Sc5SiSe3S (Cm) was studied in DFT-r2SCAN, where its D_calc equals 4.350 g/cm^3, its average nearest-neighbor distance ⟨d_NN⟩ equals 2.641 Å, its lattice parameter a equals 12.12 Å, its b lattice parameter equals 5.409 Å, its lattice parameter c equals 8.566 Å and its interaxial angle β in the conventional cell equals 134.8 deg. NbV3Rh4In2 (Amm2, #38) was studied in DFT-r2SCAN, where its D_calc equals 9.606 g/cm^3, its average nearest-neighbor distance ⟨d_NN⟩ equals 2.633 Å, its lattice parameter a equals 4.255 Å, its b lattice parameter equals 4.255 Å, its lattice parameter c equals 16.94 Å and its average bond length from V to its 8 closest atoms equals 2.619 Å.